Simulation summary

| Compound | Symmetry | Case | Functional | Remark | Conduction-band effective mass [m0] | observed |
|---|---|---|---|---|---|---|
| silica (SiO₂) | Pna2₁, no. 33 | - | DFT-PBE | - | 0.55 | SiO2 (amorphous): electron mass 0.5 m_e (film, tunnelling effective mass, thermally grown thin oxide, Fowler-Nordheim tunnelling) |
| BaFe₂TiO₆ | R3, no. 146 | +2% [0001] uniaxial strain | DFT-PBE | doubtful | 3.95 | - |
| Pb₂TiSnO₆ | Amm2, no. 38 | strained +1.2% in shear between [010] and [001] | TPSS | doubtful: the cells may differ in a second way, such as a distortion that only some of them made, so their differences needn't come from the stated change | 0.35 | - |
| ordered In₂Te₂.₅S₀.₅ | Cm, no. 8 | - | PBE+D3(BJ) | - | 0.11 | - |